Simulation summary

Within HSE06 hybrid DFT, self-trapped holes (a peroxide at charge +2) in amorphous In-Ga-Zn oxide (In:Ga:Zn = 10:1:1) (on atoms within a few Å of an O site at the top of the valence band, originally bonded to Zn at 1.87 Å, In at 2.05 Å, In at 2.32 Å) (remark: a learned potential made the glass; not checked against measurements, and a related check on crystals missed; one site in one model) is found to have a (2+/0) level's depth below the conduction band minimum of 1.10 eV and a (2+/0) level relative to the valence band maximum of 0.98 eV. Within r2SCAN meta-GGA, the N dopant at the O site of amorphous Ga-Zn-O with cation ratio Ga:Zn = 1:1 (at an O site with original Ga–O bond lengths of 1.88, 1.88 and 1.97 Å) (remark: a learned potential made the glass; not checked against measurements, and a related check on crystals missed; the RPA puts such levels lower in energy; one site in one model) is found to have a (1+/1-) level's depth below the conduction band minimum of 1.32 eV.